DFT results

We ran r2SCAN on substitutional vanadium on the Ti site in Ti2Ir6B [Fm-3m] (1 in 8) and found that its a is 7.891 Å, its average bond length at the dopant site (12 nearest neighbors) is 2.768 Å and its relative change in mean atomic volume is -0.280 %.
When the (100) surface of HfCu4Zn4 [I4/mmm] (4.2 Å film) is calculated with vdW-DF2, the calculated energy gap is 0.00 eV.
We ran r2SCAN on a neutral Sb vacancy defect (site 2 of 2) in MnPd12Sb3 [P4/mmm] (32-atom cell, from the pure elements) (remark: doubtful: it includes the strain energy of another functional's geometry) and found that its defect formation enthalpy ΔH_f is 2.32 eV.
When the (110) surface of Al2SbBi [I-42d] (17.7 Å film) is calculated with vdW-DF2, the E_vac − E_VBM is 4.58 eV.
When substitutional W on the Mo site in Ta2Mo [C2/m] (1 in 12) is calculated with MACE-MPA-0 (machine-learned potential), the ΔE_sub is 0.16 eV.
When Zr2MgTi5Ru4 [Imma] (far pair) is calculated with PET-OMat-S (machine-learned potential), the energy of the pair relative to the two isolated defects is 0.102 eV.
When Ca2In(010) [Pnma] (10.6 Å film) is calculated with PET-MAD-S 1.6 (machine-learned potential), the γ_surf is 0.72 J/m2.
When Ir2Rh3 [P21/m] is calculated with r2SCAN, the mean atomic volume is 13.9 Å³ per atom.